Simulation summary

Within BLYP, Ca5 Sr3 (No. 139) (remark: doubtful: it includes the strain energy of another functional's geometry) is found to have a mixing energy relative to Sr and Ca in the Fm-3m structure of 18.19 meV per atom.
Ca1 Sr7 (No. 225) was studied in MACE-MPA-0 (machine-learned potential), where its mixing energy relative to Sr and Ca in the Fm-3m structure equals 8.592 meV per atom, its Hill-averaged Poisson ratio equals 0.279, its polycrystalline longitudinal elastic wave velocity vl equals 2.985 km s⁻¹, its transverse acoustic velocity vT in polycrystalline form equals 1.652 km s⁻¹ and its Debye temperature from elastic constants equals 145.5 K.